DFT results

PBE+D3 predicts that Sr2In2GaPb (P3m1) (remark: doubtful) has an average DOS within approximately ±0.4 eV of the Fermi level of 0.457 states/eV per atom.

MACE-MPA-0+D3(BJ) (machine-learned potential) predicts that Hf2ZrSe6 (C2/m) has a V/N of 24.1 Å³ per atom.

PBE+D3(BJ) gives a free-standing 2D crystal of In5GaTe3Se3 (Cm) (1-layer) a cleavage energy E_cl of 0.30 J m-2.

PBE predicts that a sheet of TaRhTe3S (remark: doubtful) has an average DOS within approximately ±0.4 eV of the Fermi level of 0.234 states/eV per atom.

Stillinger-Weber (force field) predicts that Cd2HgZn2Se5 (Cm) has a bulk modulus B_0 of 59 GPa.

PBEsol predicts that a (0 0 1)-oriented surface of rock-salt lithium fluoride (4.0 Å slab) has a CBM depth below vacuum of 0.80 eV. Measurements on LiF (Fm-3m) find an electron affinity of 1 eV (nanostructure, 15 nm nanocrystalline film on Si(001), not epitaxial, (e).

r²SCAN+rVV10 predicts that indium-site tin in InGa3Se3S (P3m1) (1 in every 4, with +2% equibiaxial strain parallel to (0001) in the ordered crystal's frame) (remark: doubtful: it includes the strain energy of another functional's geometry) has a substitutional energy of 1.52 eV.

PBE gives a (11-20)-oriented surface of NaBiSSe (R3m) (8.3 Å slab) a CBM depth below vacuum of 3.13 eV.

PBE+D3(BJ) predicts that tantalum-site antimony in TaNbSSe3 (P3m1) (on 1 of 4 sublattice sites) (remark: doubtful) has an average DOS within approximately ±0.4 eV of the Fermi level of 0.569 states/eV per atom.

PBE+D3(BJ) gives neutral lithium in an interstitial position in TiSn2Se6 (R-3) (simulation box of 36 atoms) a largest displacement of a host atom of 0.283 Å.

AM05 gives the (001) surface of TiAu2 (I4/mmm) (8.5 Å film) (remark: doubtful: it includes the strain energy of another functional's geometry) a specific surface energy of 2.07 J m-2.

PBE gives Mo2Cr (I4/mmm) a unit cell dimension a of 3.070 Å, a lattice parameter c of 9.194 Å, a theoretical density of 9.351 g/cm³, a nearest-neighbor distance averaged over all atoms of 2.635 Å and a smallest interatomic separation of 2.635 Å.